Q: What does HSE03 give for hexagonal niobium diboride?
A: The DOS within ~0.4 eV of EF is 0.293 states/eV per atom.

Task: estimate the DFT (PBEsol) result for substitutional zirconium on the barium site (7-fold site) in Ba3GaZn3 (P-1, triclinic) (1/12 substitution).
Answer: DOS within ~0.4 eV of EF 0.812 states/eV per atom

Q: What does r2SCAN meta-GGA give for As2BaIrMn (I-4m2, tetragonal) (remark: not the ground state)?
A: The DOS within ~0.2 eV of EF is 0.598 states/eV per atom, the spin polarization near the Fermi level is 36.11 % and the maximum spin magnetic moment on a single atom is 3.631 μB.

Task: estimate the SOGGA result for a (110) slab of HfMgZn2 (Fm-3m, cubic) (t_film = 9.1 Å).
Answer: E_vac − EF 4.35 eV

Task: estimate the r2SCAN+SOC result for NbS8Sn3 (P3m1, trigonal).
Answer: DOS within ~0.4 eV of EF 0.185 states/eV per atom

Q: What does r2SCAN meta-GGA give for substitutional phosphorus on the silicon site in a sheet of silicon carbide (SiC) (doped with 4.17% phosphorus)?
A: The M_tot per cell is 1 μB and the maximum spin magnetic moment on a single atom is 0.153 μB.

Task: estimate the r2SCAN meta-GGA result for a neutral missing sulfur atom (site 2 of 3) in Mo3S3Se2Te (P3m1, trigonal) (36-site supercell, all Δμ = 0 relative to the elemental phases) (remark: doubtful: it includes the strain energy of another functional's geometry).
Answer: E_f 3.35 eV

Task: estimate the r2SCAN meta-GGA result for a (11-20) slab of ordered AlP0.5As0.25Sb0.25 (P3m1, trigonal) (t_film = 6.0 Å).
Answer: ionization potential 5.42 eV

Q: What does DFT (PBEsol) give for the (11-20) surface of CrWCN (P3m1) (8.4 Å film)?
A: The mean nearest-neighbor separation is 1.995 angstrom, the film thickness t from the outermost nuclear positions is 6.888 angstrom and the closest atom–atom distance is 1.884 angstrom.

Q: What does mBEEF give for Pb substituting for In (site 1 of 2) in Ca2In3 (Fdd2) (1 in 18)?
A: The DOS within ~0.4 eV of EF is 0.425 states/eV per atom.

Task: estimate the DFT (PBEsol) result for Pd2Ag7 (P-31m) (remark: without LO-TO splitting).
Answer: highest phonon wavenumber at q = 0 (without LO–TO splitting) 176 cm⁻¹

Q: What does MACE-MPA-0 (machine-learned potential) give for ordered In0.5Al0.5Se (I4/mcm, tetragonal)?
A: The VRH shear modulus G is 16.26 GPa, the aggregate Young's modulus Y (VRH) is 39.92 GPa, the elastic stiffness constant C11 is 53.79 GPa, the elastic stiffness constant C12 is 18.81 GPa, the elastic stiffness constant C13 is 4.14 GPa and the elastic stiffness constant C33 is 58.34 GPa.

Task: estimate the BLYP result for Fe8GaSc3 (R3m, rhombohedral).
Answer: DOS within ~0.4 eV of EF 0.801 states/eV per atom, spin polarization near the Fermi level -10.41 % and maximum spin magnetic moment on a single atom 1.673 μB

Task: estimate the r2SCAN meta-GGA result for a (110) slab of Pt3RhV2 (Pmm2, orthorhombic) (t_film = 4.4 Å).
Answer: mean nearest-neighbor separation 2.466 angstrom, film thickness t from the outermost nuclear positions 2.187 angstrom and closest atom–atom distance 2.375 angstrom

Task: estimate the r2SCAN meta-GGA result for a neutral arsenic antisite on the copper site in AsCaCu (I41md, tetragonal) (30-site supercell, all Δμ = 0 relative to the elemental phases).
Answer: E_f 0.45 eV

Q: What does HSE12s give for Ag7Pt3 (Pmm2, orthorhombic)?
A: The theoretical electronic band gap is 0.00 eV.